DFT results

Within r2SCAN ΔSCF on r2SCAN+rVV10 geometries, a C atom (in C9H21O3Ti; bonded to 3 H and C; one of 6 alike) of the adsorbed product of the step O-H* + Ti(OiPr)4 → O-Ti(OiPr)3* + iPrOH on hydroxyl-covered (0001) face of alpha-Al2O3 bearing 15.3 bridged OH groups per square nanometre (coverage 0.73 per nm²) (remark: not checked against measurements; the product may have lower forms) is found to have an initial-state part of the C 1s shift (relative to C bonded to 3 H and C in gaseous Ti(OiPr)4) of -0.44 eV.

An In atom (neighbours O at 2.06, 2.15, 2.18, 2.19, 2.20 and 2.29 Å; nearest metal Ga at 3.00 Å; 3.15 Å from the defect) at interstitial H (charge +1; as a hydroxyl; nearest metals Ga at 2.5 Å, Ga at 2.6 Å, Ga at 2.8 Å, Ga at 2.9 Å and In at 3.1 Å) in amorphous In-Ga oxide (In:Ga = 1:2) was studied in HSE06 ΔSCF on r2SCAN geometries (remark: not checked against measurements; a learned potential made the glass; includes a lasting rearrangement of the glass; without the cell's charged background, about 0.2 eV higher per unit of positive charge), where its In 3d binding energy relative to the average for indium in the defect-free film equals -0.20 eV.

Within r2SCAN with a full core hole, an O atom (of a hydroxyl; neighbours Ga at 1.94 Å (which has 4 O), Zn at 2.11 Å (4 O), Zn at 2.14 Å (4 O); H at 0.974 Å; 0.97 Å from the defect) at interstitial H (charge +1; as a hydroxyl; nearest metals Ga at 2.4 Å, Zn at 2.5 Å, Zn at 2.6 Å, Ga at 2.8 Å and Ga at 3.1 Å) in amorphous Ga-Zn mixed oxide with a molar Ga-to-Zn ratio of 2:1 (1 eV broadening, energy scale calibrated to ZnO's measured peak) (remark: not checked against measurements; a learned potential made the glass) is found to have a peak photoabsorption cross section in the single-peaked O K-edge spectrum of 1.76 Mb.

An O atom (bonded to H and S; donating an H bond to O) of intact adsorbed MeSO3H on hydroxylated monoclinic ZrO2(-111) surface (4.5 bridging OH/nm²) (coverage 0.75 per nm²) was studied in r2SCAN ΔSCF on r2SCAN+rVV10 geometries (remark: its lab check passed, but had no case like this; at best metastable, as a reacted form is lower; a bond of the surface opens), where its O 1s core ionization energy (relative to the vacuum level of the surface with no adsorbate, calibrated using one experimental peak) equals 537.85 eV, its ΔE_B(O 1s) relative to the substrate line equals 3.19 eV, its initial-state term of ΔE_B(O 1s) relative to the substrate line equals 1.64 eV and its core-hole screening contribution to the O 1s BE shift relative to the substrate signal equals 1.55 eV.

Within PBEsol + non-self-consistent spin-orbit coupling on rescaled r2SCAN geometries, an isolated [10-10] nanowire with a diameter of 0.74 nm, made of trigonal Al3Pd2 in #164 (20 atoms per repeat, as Al12Pd8) (remark: partly reconstructed from the ideal cut; a lower structure may have been missed) is found to have an electronic density of states at the Fermi energy, N(E_F) of 0.510 states/(eV atom).

Within LAK on r2SCAN geometries, an H atom (of a hydroxyl; nearest O at 1.025 and 1.49 Å; its O has Ga at 1.99 Å (which has 4 O), In at 2.25 Å (5 O), In at 2.30 Å (6 O)) at interstitial H (charge -1; as a hydroxyl; nearest metals In at 2.6 Å, In at 2.7 Å, Ga at 2.7 Å, In at 2.8 Å and In at 3.0 Å) in a-In–Ga–Zn–O with cation ratio In:Ga:Zn = 2:1:2 (remark: such values missed their lab check, which had only other elements; a learned potential made the glass; it may ionize in a larger cell; metals trap two of the electrons, and in HSE06 such forms are almost never as stable as charge +1; includes a lasting rearrangement of the glass) is found to have a quadrupolar coupling C_Q(²H) of 0.137 MHz and an EFG tensor asymmetry of 0.13.

Within ωB97M-V/SMD//B3LYP-D4, the first intermediate in the aqueous cleavage of the Ta-N bond of TaO(OH)2-NHTaO(OH)2 (a cluster model of the oxidised surface of a nitride of Ta) by H2O2 (keeping its O-O bond) (3 further explicit waters, etchant at 1 mol/L, a path on which the metal first binds the new group; at this point: with the bond whole and a new group other than water on the metal) is found to have a Wiberg bond order between the central Ta and the leaving N of 0.47.

A germanium atom occupying an iridium lattice site in cubic AlIr in #221 was studied in r2SCAN (remark: not checked against measurements; the ideal crystal is unstable in this method), where its heat of solution of germanium (references: bulk Ge and bulk Ir) equals 3.69 eV.

the reaction Rh(acac)3* → Rh(acac)2* + acac* on Rh(111) precovered with 3.2 C2H5 per nm² (1.57 nm² cell, acac: acetylacetonate) was studied in harmonic transition-state theory on r2SCAN+rVV10//rev-vdW-DF2 (remark: the same calculation in rev-vdW-DF2 missed its lab check on clean surfaces' barriers; the energy of spin polarization is rev-vdW-DF2's; any barrier to entering the layer is left out; DFT didn't follow the whole path; the slab's lower magnetic state isn't used; may be too fast, as any rise to the separated fragments isn't counted), where its log10 of the reactive sticking probability at 300 °C, assuming no blocking by the layer equals -2.4.

HfO2 (polar orthorhombic Pca2₁) doped with Sc on 6.25% of the cation sublattice and charge-balanced by vacancies on 1.56% of O sites (clamped to the polar phase's (111) plane at +2% biaxial strain, in its own lowest orientation, one quasi-random Hf30Sc2O63 cell) was studied in r2SCAN+rVV10 (remark: not checked against measurements), where its min(a_pc, b_pc, c_pc) equals 5.056 Å, its intermediate pseudocubic lattice constant equals 5.094 Å and its longest cell edge in the pseudocubic setting equals 5.269 Å.

Within r2SCAN+rVV10, the reaction Ti-O + HCl → Ti-Cl + H-O of one molecule with one Ti-O bond in SrTiO3 in non-crystalline form (at one 1.78 Å bond picked for a low product, with the attacked Ti bonded to 4 O, and the leaving O to 1 Ti and 3 Sr at angles of 91°, 107° and 148° to the bond, in the product) (remark: a learned potential made the glass; other bonds change too; the molecule falls apart with no barrier; the attacked bond doesn't fully break) is found to have a Ti(attacked)–O(leaving) distance of 1.94 Å, a Ti(attacked)–Cl(molecule) distance of 2.60 Å, a Cl(molecule)–H(transferred) distance of 2.53 Å and an interatomic distance between the departing O and the migrating H of 0.98 Å.

A free-standing 1.34 nm thick (100) film of TaC in Fm-3m (6 atomic layers, 300 K, current along [011]) was studied in RPBE on rescaled r2SCAN geometries (remark: not checked against measurements), where its ballistic conductance per unit width at E − E_F = -0.2 eV equals 15.9 G₀/nm, its ballistic conductance per unit width at E − E_F = -0.1 eV equals 16.4 G₀/nm, its ballistic conductance per unit width at E − E_F = +0.1 eV equals 17.2 G₀/nm and its ballistic conductance per unit width at E − E_F = +0.2 eV equals 18.6 G₀/nm.

The reaction SiH3CH3(g) → SiH2CH3* + H* (dissociative adsorption; SiH2CH3 goes to the C atom and H to the Si atom) at two bonded surface atoms (bare Si and bare C) on otherwise H-covered 4H-SiC(11-20) (1.07 nm² cell) was studied in r2SCAN+rVV10, where its TS bond length of the new Si-C bond equals 2.77 Å, its TS bond length of the new H-Si bond equals 1.68 Å and its TS bond length of the scissile Si-H bond equals 1.63 Å.

Within r2SCAN+rVV10, the reaction O-Ti(OEt)3* + H2O → O-Ti(OH)(OEt)2* + EtOH (co-reactant's ligand exchange; following O-H* + Ti(OEt)4 → O-Ti(OEt)3* + EtOH; the grafted Ti is bonded to one O and one OH of the surface) on OH-terminated anatase TiO2(001) with 4.7 terminal OH groups per nm² (1.28 nm² cell) is found to have a transition-state Bader charge of the reacting Ti atom of 2.32 e and a transition-state Bader charge of the reacting H atom of 0.62 e.

Within optB86b-vdW on r2SCAN geometries, a silicon atom occupying a ruthenium lattice site in tetragonal Al3Ru2 in #139 (remark: not checked against measurements; may not be converged with the cell's size) is found to have a heat of solution of silicon (references: bulk Si and bulk Ru) of 2.03 eV.

Within r2SCAN+rVV10, the reaction O-H* + Zn(acac)2 → O-Zn(acac)* + Hacac (first ligand exchange) on hydroxylated wurtzite ZnO(0001), OH_br density = 5.6 nm⁻² (br = bridging) (1.08 nm² cell) (remark: not checked against measurements; a bond of the adsorbed molecule has already changed; the polar slab has an unscreened field) is found to have an adsorption energy before reaction (negative if bound) of -2.28 eV.

Within ωB97M-V/SMD//B3LYP-D4, aqueous HF/H3O⁺ cleavage of the Ge–Ge bond in GeH(OH)2–GeH3, a cluster model for germanium (3 further explicit waters, etchant at 1 mol/L, its parts already together, associative path) (remark: this method missed its lab check; ωB97M-V's barriers for Ge and SiGe are far above those from measured etch rates) is found to have a Gibbs free energy barrier at 25 °C (largest rise from the reactants or any preceding minimum, including off-path minima) of 158.7 kJ/mol and a log₁₀(k_TST/s⁻¹) per bond (25 °C, [preassociated etchant] = 1 M) of -15.0.

polar orthorhombic (Pca21) HfO2 with Al on 12.5% of the cation sites and compensating vacancies on 3.12% of the O sites ((001) film at 0% biaxial strain, one quasi-random Hf28Al4O62 cell, uniform polarization reversal with the polar and spacer layers swapping roles) was studied in PBEsol (remark: not checked against measurements; a more distorted form of the stress-free polar phase is lower), where its polarisation switching barrier equals 16.0 meV per formula unit, its energy of the switched state referenced to the as-built state, dopants staying on the same sites equals -21.3 meV per formula unit and its spontaneous polarization P_s (half the switched charge along c) equals 31.6 μC cm⁻².

Within rev-vdW-DF2//r2SCAN+rVV10, the reaction 1/2 F2(g) → F(surface) on F-covered HfN(100) at a coverage of 4.9 F atoms/nm², starting from the clean surface (0.81 nm² cell) (remark: not checked against measurements; r2SCAN+rVV10's magnetism here may be an artefact) is found to have a mean energy change of the reaction on going from zero to this coverage of -5.10 eV and an average reaction energy from 2.5 per nm² to this coverage of -5.07 eV.

Within PBEsol, Mo at the coincidence interface of Ir(111) with N-terminated wurtzite AlN(000-1) (one solute atom per 0.77 nm², matched at 4:3 surface cells, rotated by 30°, AlN strained by 1% and 1%) (remark: the same calculation in r2SCAN missed its lab check; an idealized interface, with no sites tried inside the AlN; the fracture surfaces are metastable) is found to have a solute-induced change in the work of separation per solute atom in the Rice-Wang model, solute on the Ir side after fracture (negative = embrittling) of -0.17 eV.

Within LAK on r2SCAN geometries, an O atom (bonded to 1 In and 2 Ga; 3.39 Å from the defect) at an O vacancy (charge +2; the missing O was bonded to 2 In and 2 Ga; nearest metals Ga at 1.7 Å, Ga at 2.2 Å, In at 2.5 Å, In at 2.9 Å and Ga at 3.1 Å) in amorphous In-Ga oxide (In:Ga = 1:5) (remark: such values missed their lab check; a learned potential made the glass; includes a lasting rearrangement of the glass; the sign means little, as η is near 1) is found to have a C_Q(¹⁷O) of 2.97 MHz.

Within HSE06, an antimony atom occupying a selenium lattice site in triclinic Ge4Se3S in #2 (an ordered alloy, on the 2i site with 3 Ge neighbours at a mean 2.57 Å, with the pure elements as reservoirs) (remark: not checked against measurements) is found to have a ΔH_f (E_F = E_VBM + E_g/2) of 1.34 eV, a defect charge state q (E_F at midgap) of -1 e, a formation energy in the 0 charge state with the Fermi level at the valence band maximum of 1.71 eV and a formation energy in the -1 charge state with the Fermi level at the valence band maximum of 2.08 eV.

Within r2SCAN, an O atom (bonded to 2 In and 2 Ga; 2.97 Å from the defect) at interstitial H (charge +1; as a hydroxyl; nearest metals Ga at 2.4 Å, Ga at 2.5 Å, Ga at 3.2 Å, Ga at 3.2 Å and In at 3.5 Å) in amorphous In-Ga-Zn oxide (In:Ga:Zn = 2:3:1) (remark: such values missed their lab check; a learned potential made the glass; includes a lasting rearrangement of the glass) is found to have a C_Q(¹⁷O) of -3.43 MHz and an EFG tensor asymmetry of 0.80.

Within optB88-vdW//rev-vdW-DF2, the reaction Ru(hfac)2(CO)2* → Ru(hfac)2(CO)* + CO* on Ru(0001) precovered with 12.6 Si per nm² (1.59 nm² cell, hfac: hexafluoroacetylacetonate) (remark: the same calculation in rev-vdW-DF2 missed its lab check on clean surfaces' barriers; an adsorbed state may be short-lived; the layer has a lower arrangement that the search missed; the surface itself rearranges; the search may have missed a lower arrangement of the layer) is found to have an energy barrier for the surface reaction from the adsorbed initial state of 1.01 eV.